With r²SCAN+rVV10, we obtain for CoIrAl2O8 (space group Immm) a computed band gap of 0.00 eV.
Calculations on FrK2NbO4 (space group I-42m) with HISS yield a computed band gap of 5.83 eV.
Calculations on H4Al2Si2O9 (space group P1) with HSE06+D3 yield a computed band gap of 7.09 eV.
With hybrid DFT (HSE06), we obtain for HfPdZn4 (space group P4/mmm) a computed band gap of 0.00 eV.
With rev-vdW-DF2, we obtain for a sheet of InGaS2 (space group Cm) (2 layers) a computed band gap of 1.77 eV.
With HISS, we obtain for nickel disulfide (space group P21/c) a computed band gap of 2.10 eV. When NiS2 (Pa-3) is measured, the band gap is 0.27 eV.
With DFT (PBEsol), we obtain for Hf3SSe2Te3 (space group R3) a computed band gap of 0.00 eV.
Calculations on a nanosheet of AuPS2 (space group Pm) (3 layers) with rev-vdW-DF2 yield a computed band gap of 0.44 eV.
With DFT (r2SCAN), we obtain for InAlS2 (space group I4/mcm) a computed band gap of 0.00 eV.
With DFT (PBEsol), we obtain for a (110)-oriented film of HfPtNiIn (about 9 Å thick, with Ga for the outermost In) a computed band gap of 0.00 eV.
With HSEsol+SOC, we obtain for an IrRh3(110) slab (space group Pmmm) (6.6 Å film) a computed band gap of 0.00 eV.
With DFT-LDA, we obtain for Ca2CdO3 (space group Immm) a computed band gap of 2.07 eV.
Calculations on a (100)-oriented film of Rb2NbO3F (about 10 Å thick, with K for the outermost Rb) with HSEsol yield a computed band gap of 2.05 eV.
Calculations on a CdGa4Sb4S(11-20) slab (space group R3m) (6.4 Å film) with hybrid DFT (HSE06) yield a computed band gap of 0.89 eV.
With hybrid DFT (HSE06), we obtain for a Sr2Cu(100) slab (space group I4/mcm) (11.4 Å film) a computed band gap of 0.00 eV.
With HISS, we obtain for MgYAlGe2 (space group P3m1) a computed band gap of 0.00 eV.